At the r2SCAN+D3(BJ)-ATM level, the neutral Va_Pd defect (site 1 of 4) in tetragonal Pd9AuSn2 (space group P4/mmm, No. 123) (24 atoms/cell) shows a density of states within about 0.4 eV of the Fermi level of 0.666 states/eV per atom.